Computed values

CaLaCd2 in #225, Sc incorporated on the Ca sublattice, 12.5% Sc substitution by DFT-LDA => D(E) averaged from about 0.4 eV below to about 0.4 eV above EF 0.731 states/eV per atom
Pa3As4 in I-43d by SG4 => D(E) averaged from about 0.4 eV below to about 0.4 eV above EF 1.463 states/eV per atom
Pd3In in #221, Sn incorporated on the In sublattice, 1 of 8 replaced by HSE12s => D(E) averaged from about 0.4 eV below to about 0.4 eV above EF 0.446 states/eV per atom
TiWCo3Al3 in P-4m2 by HISS => D(E) averaged from about 0.4 eV below to about 0.4 eV above EF 0.224 states/eV per atom, spin polarization ratio near the Fermi energy -16.67 %, max. atomic spin moment ms 2.219 μB